Formula & Case & Functional & Remark & Energy of the +1/0 transition level relative to the valence-band edge of In$_{0.5}$Ga$_{0.5}$As [eV] & Energy of the 0/-1 transition level relative to the valence-band edge of In$_{0.5}$Ga$_{0.5}$As [eV] \\
\hline
V_O–H complex near the interface of Al$_2$O$_3$ with As-terminated In$_{0.5}$Ga$_{0.5}$As(001) & interface 1 (upper In$_{0.5}$Ga$_{0.5}$As(001), As-terminated, against Al$_2$O$_3$) + 1.8 Å into a-Al$_2$O$_3$ & TASK & one site in one model; a metastable level in HSE06; the same calculation in HSE06 missed its lab check & 0.63 & 0.38 \\